Calculated properties

tetragonal AsO<sub>8</sub>PSc<sub>2</sub> (space group No. 119)
functional: LDA
mixing enthalpy with respect to I41/amd ScPO<sub>4</sub> and I41/amd ScAsO<sub>4</sub>: 6.286 meV/atom

Ta2WMoP4 (space group Amm2), neutral Ta vacancy (site 1 of 2), 24-atom cell, from the pure elements
functional: SevenNet-l3i5 (machine-learned potential)
formation enthalpy: 2.47 eV